| formula | space group | method | result |
|---|---|---|---|
| rhombohedral CdPbS2 | R-3m | r2SCAN + spin-orbit coupling | r2SCAN gap with the coupling 1.06 eV |
| trigonal KNiAu3C6N6 | P312 | r²SCAN | magnetic moment 0.1 μB per atom |
| tetragonal Al8Fe4Ti | I4/mmm | r²SCAN | states at the Fermi level 0.40 per eV per atom |
| tetragonal Pd5CaSrGe2 | P4/mmm | r²SCAN | absorption of a small sphere in water (400 to 700 nm) 24 μm²/μm³; absorption of a small sphere in water (700 to 1350 nm) 6.6 μm²/μm³ |